Calculations on KSrYF6 (P-6) with PBEsol, at the ground state's structure yield an estimated depth of Ce³⁺'s 5d level below the conduction band of 0.27 eV.